Simulation summary

one In adatom on free-standing graphene with an isolated C vacancy at a biaxial tensile strain of 6% by RPBE on r2SCAN+rVV10 geometries (remark: the same calculation in r2SCAN+rVV10 missed its lab check) -> relative energy of the deepest site (zero: adatom on pristine sheet) -1.91 eV, ETS for penetration vs. adatom on the pristine sheet -1.23 eV
Hf(NMe2)4 adsorbed on AlN(10-10), with one OH on each top Al and one H on each top N, adsorbed as the whole molecule, 1.08 per square nanometre by r2SCAN+rVV10 (remark: the surface is metastable, as it has a lower form; at best metastable, as a reacted form is lower in r2SCAN+rVV10) -> shortest Hf(adsorbate)-O(surface) bond length 2.40 Å, shortest O-H···N hydrogen bond length, from surface H to acceptor N 1.73 Å, largest change in Hf–N bond distance upon adsorption 0.076 Å, largest change in C–N bond distance upon adsorption 0.012 Å
monoclinic hafnium dioxide, iron at an interstitial site (Fe_i), q = +3, 3 unpaired spins by PBEsol (partly with r2SCAN force constants) + T-matrix (remark: not checked against measurements; the defect's scattering is probably a little low; a charged defect's resonance can depend on the cell's size; leaves out scattering by the defect's spin or reorientation; the host's anharmonic force constants fit less well than usual) -> minimum resonant phonon-scattering frequency, sharp or broad, from the phase shifts δ(ω) 2.9 THz
single Al adatom on Al(111) with a 3:1 Al:Mn mixed surface layer by transition-state theory on r2SCAN+rVV10 with PBEsol's prefactor (remark: not checked against measurements; the adatom is metastable, as it's lower once it enters or rearranges the surface; the adatom is partly embedded, or the surface buckles under it; the added element's arrangement is assumed; the prefactor is assumed, and may be tenfold off) -> adatom-surface atom exchange rate per path at 25 °C 200000 s⁻¹, adatom-surface atom exchange rate per path at 100 °C 7.1e+06 s⁻¹, adatom-surface atom exchange rate per path at 250 °C 4.2e+08 s⁻¹, adatom-surface atom exchange rate per path at 400 °C 4e+09 s⁻¹
H diffusion along the coincidence-site-lattice interface between Rh(111) and Ta-terminated WC-structured TaN(0001), 16:13 surface unit cells, twist angle 13.9°, in-plane strain in TaN of 1.5% and 1.5% by PBEsol (remark: the same calculation in r2SCAN missed its lab check; an idealized interface) -> barrier to interstitial diffusion of H along [-101] 0.64 eV, barrier to interstitial diffusion of H along [1-21] 0.64 eV
2H-MoSe2 (P63/mmc) with S on 2.08% of the Se sites (6.7×10²⁰ cm⁻³), bulk layered crystal, periodic array of neutral dopants, at the undoped r2SCAN+rVV10 lattice, no spin-orbit coupling by r2SCAN on r2SCAN+rVV10 geometries (remark: not checked against measurements) -> number of delocalized host-band carriers per dopant atom 0.00
rock salt GaN with Be on 4.17% of the cation sites and Ge on 4.17% of the cation sites, stress-free, one quasi-random Ga44Be2Ge2N48 cell by r2SCAN+rVV10 -> cell volume divided by the number of cation sites 18.60 Å3
Zr atom inserted into amorphous Ta39Al14N47, initially placed in the largest voids and relaxed, averaged over sites by r2SCAN (remark: a learned potential made the glass) -> Bader effective charge of Zr at the easiest hop's saddle, positive for electron loss 1.98 e, volume enclosed by the zero-flux surfaces around Zr at the lowest-barrier hop's saddle point 12.2 Å3, local magnetic moment of Zr at the transition state of the lowest-barrier jump 0 Bohr magnetons, dNN(Zr) at the saddle point of the lowest-barrier hop 2.10 Å
a single Bi adatom at a close-packed step of W(110) by transition-state theory on PBEsol with r2SCAN+rVV10's prefactor (remark: the same calculation in r2SCAN+rVV10 missed its lab check on barriers) -> jump rate per path parallel to the step at its foot, 25 °C 71000 s⁻¹, jump rate per path parallel to the step at its foot, 100 °C 2e+06 s⁻¹, jump rate per path parallel to the step at its foot, 250 °C 9.2e+07 s⁻¹, jump rate per path parallel to the step at its foot, 400 °C 7.7e+08 s⁻¹
amorphous indium-zinc oxide (2:1 In:Zn), In atom (bonded to 5 O; to 6 O without the defect; 2.36 Å from the defect) at an O vacancy (charge 0; the missing O was bonded to 3 In and 1 Zn; nearest metals In at 1.6 Å, In at 2.1 Å, In at 2.4 Å, Zn at 2.7 Å and In at 3.7 Å) by r2SCAN (remark: such values missed their lab check, which had only other elements; a learned potential made the glass; it may ionize in a larger cell) -> C_Q (e²qQ/h) of ¹¹⁵In 228 MHz, asymmetry parameter of the nuclear quadrupole interaction 0.52
germanium-I, chromium substitutional (Cr_Ge), defect conc. 1E20/cm³, zero charge, 2 unpaired e⁻ by r2SCAN + T-matrix and Boltzmann transport (remark: this method missed its lab check; leaves out scattering by the defect's spin or reorientation) -> lattice contribution to thermal conductivity at 300 K including boundary scattering with Lb = 20 nm 6.86 W/(m K), lattice contribution to thermal conductivity at 300 K including boundary scattering with Lb = 100 nm 13.1 W/(m K), lattice contribution to thermal conductivity at 300 K including boundary scattering with Lb = 1000 nm 22.0 W/(m K)
chlorinated rutile TiO2(110), with 2.6 terminal Cl and 2.6 bridging Cl per nm², etch step *TiCl + HF(g) → *TiCl-F + H (on 1 O) (HF splitting its H-F bond), 1.15 nm² cell by r2SCAN+rVV10 (remark: not checked against measurements; a barrierless path may exist; a higher saddle may lie on the way; includes the strain of a crowded layer; sensitive to the slab's thickness; the saddle covers only a later part of the step; the saddle may be that of another motion) -> Ea from the adsorbed state 0.33 eV, ETS − E_separated reactants -0.67 eV
the reaction H2O* + O* → 2 OH* on Al/Co-terminated CoAl(110) precovered with 6.6 AlCl per nm², 0.91 nm² cell by optB88-vdW//rev-vdW-DF2 (remark: not checked against measurements; an adsorbed state may be short-lived) -> reaction energy relative to isolated adsorbed species, without coadsorbate interactions -0.34 eV
amorphous phase of In-Ga-Zn-O with 1:3:2 cation stoichiometry, O atom (bonded to 1 In, 1 Ga and 2 Zn; 3.59 Å from the defect) at an O vacancy (charge 0; the missing O was bonded to 2 Ga and 2 Zn; nearest metals Zn at 1.5 Å, Ga at 1.5 Å, Zn at 2.3 Å, Ga at 2.3 Å and Ga at 3.5 Å) by r2SCAN (remark: not checked against measurements; a learned potential made the glass; with the core hole its sign may differ) -> O 1s BE shift (initial state only) vs. mean O BE of the defect-free film -0.17 eV, defect-induced initial-state shift in the O 1s binding energy of the same atom 0.18 eV
Si(110)–SiO2 interface, O atom (bonded to 1 Si at 1.60 Å and 1 Sb at 1.94 Å with an angle of 149°; bonded to the added Sb; 1.9 Å into the amorphous SiO2 from the interface) at a Si dangling bond (backed by two O and one Si) with Sb in place of the Si (charge 0; 1.7 Å into the amorphous SiO2 from the interface) in a stack by HSE06 (remark: one small model of the interface) -> ground-state O partial charge from intrinsic atomic orbitals -0.93 e
thermal ALD of TiSi2 on Si-terminated C54-TiSi2(111) from Ti(N(CH3)2)2Cl2, then SiH2I2, doses: 10 Pa for 2 s then 100 Pa for 10 s, with 5 s purges by a mean-field microkinetic model on r2SCAN+rVV10//rev-vdW-DF2 (worse than guessing on published processes) (remark: this model missed its lab check; growth from the precursor alone may be false; the model has no sink for the precursor's carbon, so any that stays limits growth; some by-products' volatility is assumed; saturation is unsure, as dense layers rebuild the surface; no growth of TiSi2, with solid SiC favoured; that may be false, as this functional puts deposition too far uphill; the precursor alone deposits more if its residues can form a compound) -> net Si growth per cycle at 300 °C 0.00 atoms/nm², net Ti growth per cycle at 300 °C 0.00 atoms/nm², net Si growth per cycle at 400 °C 0.0066 atoms/nm², net Ti growth per cycle at 400 °C 0.00 atoms/nm²